Calculated properties

When Ru5Co2Ni5 (C2/m) is calculated with DFT (PBEsol), the volume is 12 Å³/atom.

We ran DFT (PBEsol) on CrCo8 (I4/mmm) (+1.6% uniaxial strain along [100]) (remark: doubtful) and found that its volume is 11 Å³/atom.

When Hf2Zr3Se4Te6 (Cm) (-4.5% uniaxial strain along [100]) is calculated with rev-vdW-DF2, the volume is 28 Å³/atom.

When N (Cmcm) (at 3 GPa) is calculated with r2SCAN+rVV10, the volume is 15 Å³/atom.

We ran DFT-LDA on InGaP2 (P3m1) and found that its volume is 22 Å³/atom.

When Ta6MoW4Ru (Imm2) is calculated with HSE06 hybrid DFT, the volume is 17 Å³/atom.

We ran r2SCAN meta-GGA on Cu4LiAl (C2/m) and found that its volume is 12 Å³/atom.

We ran r2SCAN+D3(BJ) on Al2B3N4As (Imm2) and found that its volume is 10 Å³/atom.